Calculated properties

PBEsol+U+D4 gives Zn3Se2Te (P3m1, trigonal) (remark: doubtful) a static dielectric constant of 10.5.

DFT-PBEsol gives GdRhH6 (R-3m, rhombohedral) (remark: without LO-TO splitting) a highest zone-center phonon of 1979 cm⁻¹.